| formula | space group | case | theory | Gd isomer shift relative to the SmPd<sub>3</sub> source [mm/s] | Gd Mössbauer quadrupole coupling constant e²qQ [mm/s] | EFG V<sub>zz</sub> (Gd) [×10²¹ V/m²] | Gd-site field-gradient asymmetry parameter |
|---|---|---|---|---|---|---|---|
| Cr<sub>2</sub>GdLiO<sub>8</sub> | #119 | 155Gd Mössbauer resonance | r²SCAN | 0.61 | 2.91 | 6.62 | 0.00 |